First-principles data

LaYO<sub>3</sub> (lanthanum yttriate) (P3m1), (11-20) slab, 5.7 Å film / BLYP / ionisation energy: 3.67 eV
inverse perovskite InSc<sub>3</sub>C / PET-OMAD-S (machine-learned potential) / highest Γ-point phonon frequency of the simulation cell: 528.6 1/cm
Ge<sub>2</sub>CO<sub>2</sub> (I-4m2), nanosheet, 5 layers / MACE-MPA-0+D3(BJ) (machine-learned potential) / cleavage energy: 0.79 J/m^2
Hf3Nb2C5 (C2/m), neutral Hf-on-Nb antisite, 30-atom cell, from the pure elements / DFT (PBEsol) (remark: doubtful: it relaxed to a cell whose proportions differ from the given one's by over 8%) / formation energy E<sub>f</sub>: -0.71 eV
Hf2Pd (I4/mmm), (100) surface, 4.9 Å film / BLYP / density of states within about 0.2 eV of the Fermi energy: 0.970 states/eV per atom
monoclinic technetium(IV) oxide(010), 4.8 Å film / revPBE / workfunction: 5.21 eV
YTaO<sub>4</sub> (yttrium orthotantalate) (P2<sub>1</sub>), (100) slab, 5.1 Å film / r2SCAN meta-GGA / EA: 3.49 eV
ordered W<sub>0.5</sub>Mo<sub>0.5</sub>VO<sub>5</sub> (P-4), nanosheet, 2 layers / vdW-DF-C09 / largest atomic spin magnetic moment: 0.864 Bohr magnetons
ordered Mg<sub>0.5</sub>Zn<sub>0.5</sub>O (P3m1), N-on-O substitution (N<sub>O</sub>) (site 1 of 8), 1 in 24 / DFT (PBE) / a: 3.297 Å / cell length c: 20.97 Å / doped-site bond distance d<sub>avg</sub>, averaged over the 4 nearest neighbours: 2.021 Å / ΔV<sub>atom</sub>/V<sub>atom</sub>: 0.421 %
monoclinic zirconium(IV) oxide / SevenNet-l3i5+D3(BJ) (machine-learned potential) / E<sub>form</sub>: -3.41 eV/atom [lab value: formation enthalpy -258.1 kcal/mol (monoclinic)]
Mo2Ta2S7Se (P3m1), neutral Mo vacancy (site 1 of 2), 36-atom cell, from the pure elements / rev-vdW-DF2 (remark: doubtful: it includes the strain energy of another functional's geometry) / formation energy E<sub>f</sub>: 6.09 eV
orthorhombic tridymite (silicon(IV) oxide) (C222<sub>1</sub>), (110) slab, 4.4 Å film / non-SCC DFTB (tight binding) / surface energy per unit area: 0.71 J/m^2 [lab value: SiO2 (phase not stated): mean surface energy 0.307 J/m² (silica)]
YKSO (P2/m) / DFT (PBEsol) / crystallographic density D<sub>x</sub>: 3.392 g/cm3 / average nearest-neighbor distance: 2.544 Å / a: 6.420 Å / unit-cell parameter b: 3.705 Å / cell length c: 7.568 Å / β (conventional cell): 106.8 °
AlGa5As6 (Cm), (010) surface, 18.3 Å film / HSE06@PBE / ionisation energy: 5.32 eV
Ni2GaAs (Pmn21), (010) surface, 10.9 Å film / vdW-DF2 (remark: doubtful) / D(E<sub>F</sub>): 0.411 states/eV per atom
Sc3In2Ga3 (P-6m2) / MACE-MPA-0 (machine-learned potential) / G<sub>Hill</sub>: 26.74 GPa / Young's modulus E in the Hill approximation: 69.56 GPa / elastic stiffness c11: 76.09 GPa / elastic stiffness c12: 41.11 GPa / elastic stiffness c13: 44.95 GPa / elastic stiffness c33: 123.3 GPa